First-principles data

We ran TPSS on Al<sub>3</sub>B<sub>3</sub>N<sub>4</sub>P<sub>2</sub> (P3m1) and found that its density of states within about 0.4 eV of the Fermi level is 0.141 states/eV per atom.
When GaN (wurtzite, P63mc) at ambient pressure is measured, the bulk modulus is 195 GPa. We ran GFN1-xTB (tight binding) on beta-GaN (at 4 GPa) and found that its bulk modulus is 115 GPa.
When CdHgS2 (P-4m2) is calculated with DFT-r2SCAN, the elastic constant C33 is 69.91 GPa and the elastic constant C44 is 23.71 GPa.
We ran DFT-r2SCAN on a 2D slab of Pt<sub>2</sub>SSe<sub>3</sub> (remark: doubtful) and found that its ionization potential is 6.26 eV.
We ran DFT-r2SCAN on Sr<sub>2</sub>CuCrO<sub>4</sub> (P4/mmm) (remark: not the ground state) and found that its density of states within about 0.2 eV of the Fermi level is 0.310 states/eV per atom, its spin polarisation near the Fermi level is 77.31 % and its largest spin moment on one atom is 3.353 μB.
We ran DFT-PBEsol on PdCoSi<sub>4</sub> (P4/mmm) (biaxially strained by +2.25% in the (001) plane) (remark: without LO-TO splitting) and found that its highest zone-center phonon is 402 cm-1.
When Mg<sub>4</sub>ZnO<sub>5</sub> (I4/mmm) is calculated with MACE-MPA-0 (machine-learned potential), the bulk modulus is 153 GPa.
We ran PW91 on a 2D slab of Nb<sub>3</sub>Se<sub>4</sub>S<sub>2</sub> and found that its density of states within about 0.2 eV of the Fermi level is 0.607 states/eV per atom.
We ran MACE-MPA-0+D3(BJ) (machine-learned potential) on ZnSnO2 (P4mm) (remark: doubtful: it relaxed to a cell whose proportions differ from the given one's by over 8%) and found that its elastic constant C11 is 101.3 GPa, its elastic constant C12 is 63.90 GPa, its elastic constant C13 is 6.49 GPa, its elastic constant C33 is 17.62 GPa and its elastic constant C44 is -1.98 GPa.
We ran DFT-PBEsol on Sr<sub>2</sub>HfMnO<sub>6</sub> (P4/mmm) (remark: not the ground state) and found that its magnetic moment is 0.30 μB/atom.
When PtNiGeSi (Pm) is calculated with DFT-r2SCAN, the density of states within about 0.2 eV of the Fermi level is 0.250 states/eV per atom.
When BiSbTe<sub>3</sub> (C2/m) is calculated with DFT (LDA) (remark: doubtful: it includes the strain energy of another functional's geometry), the formation energy is -0.11 eV/atom.